Calculated properties

Mg$_{2}$TiGeO$_{6}$ (R3), uniaxially strained by -1% along [0001]
functional: MACE-MPA-0+D3(BJ) (machine-learned potential)
energy relative to the unstrained cell: 0.777 meV/atom
uniaxial stress, positive in tension: -2.474 GPa

Ga2AlAs3 (P3m1), -1.5% biaxial strain in the (0001) plane
functional: GFN1-xTB (tight binding)
energy relative to the unstrained cell: 4.065 meV/atom
mean in-plane stress, positive in tension: -1.948 GPa